According to r2SCAN + T-matrix and Boltzmann transport, As at the Ga position (As_Ga) in indium gallium zinc oxide in R3m, #160 (RTA, T = 300 K, defect concentration 1×10²⁰ cm⁻³, charge state 0, ordered model) (remark: this method missed its lab check; the real, disordered material conducts heat much less well; rough, as an atom is too loosely held to be harmonic) has a frequency below which phonons carry 50% of the heat of 1.3 THz and a phonon mean free path at 50% cumulative thermal conductivity of 250 nm.
According to PBEsol on HSE06 geometries, Y at the Si position (Y_Si) in α-quartz silica in P3221, #154 (q = +1, S = 1, approximate C1 symmetry) (remark: a lower, rearranged state exists) has a total net spin on oxygen atoms of 2.01 electrons, a total net spin on silicon atoms of 0.00 electrons and a total net spin on yttrium atoms of -0.01 electrons.